1. gas-phase dissociative electron attachment e⁻ + GeH3(vinyl) → GeH2(vinyl)⁻ + H: PBE0-D3(BJ)//ωB97X-D3(BJ) (remark: not checked against measurements) thermochemical onset at 0 K 1.86 eV
2. gas-phase dissociative electron attachment e⁻ + Hf(NHMe)(OMe)3 → Hf(OMe)3⁻ + NHMe: ωB97M-V//ωB97X-D3(BJ) (remark: not checked against measurements) thermochemical onset at 0 K 3.85 eV
3. gas-phase dissociative electron attachment e⁻ + Sc(MeCp)2 → Sc(MeCp)⁻ + MeCp: r2SCAN-D4//ωB97X-D3(BJ) (remark: not checked against measurements) thermochemical onset at 0 K 3.71 eV
4. formation of the TiI⁺/O⁻ ion pair in electron collisions with free TiOI molecules: r2SCAN-D4//ωB97X-D3(BJ) (remark: not checked against measurements) thermochemical onset at 0 K 12.53 eV
5. gas-phase dissociative ionization e⁻ + AlBr3(SMe2) → AlBr3⁺ + Me2S + 2 e⁻: CCSD(T)//ωB97X-D3(BJ) (remark: not checked against measurements) thermochemical onset at 0 K 11.79 eV
6. the gas-phase ion-pair formation e⁻ + RuOF3 → RuF3⁺ + O⁻ + e⁻: CCSD(T)//ωB97X-D3(BJ) (remark: not checked against measurements; some of this molecule's thresholds have a large triples correction; a ground state's spin is unsure) thermochemical onset at 0 K 13.34 eV
7. dissociative electron attachment to gas-phase HfCl(OH) producing HfCl⁻ and OH: r2SCAN-D4//ωB97X-D3(BJ) (remark: not checked against measurements; the spin-orbit correction may lower a closed shell slightly too much) thermochemical onset at 0 K 5.19 eV
8. gas-phase dissociative ionization e⁻ + Rh(Me-amd)(C2H4) → Rh(Me-amd) + C2H4⁺ + 2 e⁻, Me-amd: N,N'-dimethylacetamidinato: ωB97M-V//ωB97X-D3(BJ) (remark: not checked against measurements; a ground state's spin is unsure) thermochemical onset at 0 K 12.10 eV
9. gas-phase dissociative electron attachment e⁻ + SnMe(NH2)2 → Sn(NH2)2⁻ + CH3: PBE0-D3(BJ)//ωB97X-D3(BJ) (remark: not checked against measurements) thermochemical onset at 0 K 0.77 eV
10. loss of H⁻ from SrH2 on gas-phase electron attachment to leave neutral SrH: r2SCAN-D4//ωB97X-D3(BJ) (remark: not checked against measurements) thermochemical onset at 0 K 1.67 eV
11. dissociative electron attachment to gas-phase CH2FCH2 producing CH2F⁻ and CH2, parent molecule: 2-fluoroethyl radical: PBE0-D3(BJ)//ωB97X-D3(BJ) (remark: not checked against measurements) thermochemical onset at 0 K 4.23 eV
12. e + SiCl(NCO) → NCO + SiCl+ + 2e (dissociative ionization, gas phase): r2SCAN-D4//ωB97X-D3(BJ) (remark: not checked against measurements) thermochemical onset at 0 K 12.10 eV
13. loss of Cl⁻ from Al(SiH3)Cl on gas-phase electron attachment to leave neutral Al(SiH3): PBE0-D3(BJ)//ωB97X-D3(BJ) (remark: not checked against measurements) thermochemical onset at 0 K 0.39 eV
14. gas-phase dissociative electron attachment e⁻ + ZrCl2(NEt2) → ZrCl2⁻ + NEt2: B2GP-PLYP-D3(BJ)//ωB97X-D3(BJ) (remark: not checked against measurements) thermochemical onset at 0 K 2.77 eV
15. e + Nb(OH)4 → OH + Nb(OH)3+ + 2e (dissociative ionization, gas phase): B2GP-PLYP-D3(BJ)//ωB97X-D3(BJ) (remark: not checked against measurements) thermochemical onset at 0 K 10.71 eV
16. the gas-phase dissociative ionization e⁻ + Fe(CO)4(CNMe) → Fe(CO)4⁺ + CNMe + 2 e⁻, CNMe: methyl isocyanide: B2GP-PLYP-D3(BJ)//ωB97X-D3(BJ) (remark: this method's mean absolute error is over its lab check's limit; the double hybrid and the other functionals disagree; a ground state's spin is unsure) thermochemical onset at 0 K 11.14 eV